First-principles data

YSc4N5 (1 1 0) [I4/m], 5.1 Å thick by GGA-PBEsol → ionization energy 3.94 eV